Calculated properties

a free-standing (101) film of 6 cation layers cut from tetragonal (P42/nmc) Hf0.5Zr0.5O2, indexed on a 3.6 × 3.6 × 5.2 Å cell, Hf and Zr in alternate planes, bare, doped with 2 Sm for Hf and 1 O vacancy per 45 Å² cell, dopants in the second cation layer
functional: r2SCAN+rVV10
remark: not checked against measurements
E_sol, Sm from bixbyite Sm₂O₃, monoclinic HfO₂ given off: -0.705 eV per Sm
vacuum-level offset of the doped film minus that of the undoped film (dopant-side face relative to the opposite face): -1.24 eV